{"compound": "β-Si3N4(0001) with 6.0 F and 6.0 NH per nm²", "system": "C atom (bonded to 3 H and O; one of 4 alike) of intact adsorbed Hf(OMe)4, coverage 0.67 per nm²", "method": "HSE06 ΔSCF on r2SCAN+rVV10 geometries", "remark": "its lab check passed, but had no case like this; at best metastable, as a reacted form is lower", "C 1s core-level binding energy (CLBE, from the surface's pre-adsorption vacuum level, aligned to one measured peak) [eV]": 291.31}
{"compound": "fluorine-terminated m-HfO₂(001) with a bridging F density of 7.6 nm⁻²", "system": "C atom (bonded to 3 H and C) of intact adsorbed EtOH, coverage 0.95 per nm²", "method": "HSE06 ΔSCF on r2SCAN+rVV10 geometries", "remark": "its lab check passed, but had no case like this; one of several forms of this termination; the surface is metastable, as it has a lower form", "C 1s core-level binding energy (CLBE, from the surface's pre-adsorption vacuum level, aligned to one measured peak) [eV]": 290.99}
{"compound": "fully CH₃-functionalized Si(111), one CH₃ per top-layer atom", "system": "surface C atom (bonded to 2 H and Si, and to Ru of the adsorbate; 0.1 Å above the adsorbate-free surface's top heavy atom) beside reacted RuO4 (split into HORu (with H from the slab, on C) and 3 × O (on Si)), coverage 0.87 per nm²", "method": "HSE06 ΔSCF on r2SCAN+rVV10 geometries", "remark": "its lab check passed, but had no case like this; other products may be lower", "C 1s core-level binding energy (CLBE, from the surface's pre-adsorption vacuum level, aligned to one measured peak) [eV]": 287.08}
{"compound": "α-cristobalite SiO₂(101) surface with 4.9 single silanol groups per nm²", "system": "C atom (in C2H7O3Si; bonded to 3 H and Si; one of 2 alike) of the adsorbed product of the step O-SiHMe2* + O3 → O-SiMe2(OOOH)* (earlier: SiH2Me2 binds at O-H and loses H as H2), coverage 0.61 per nm²", "method": "r2SCAN ΔSCF on r2SCAN+rVV10 geometries", "remark": "its lab check passed, but had no case like this; the product may have lower forms", "C 1s core-level binding energy (CLBE, from the surface's pre-adsorption vacuum level, aligned to one measured peak) [eV]": 289.72}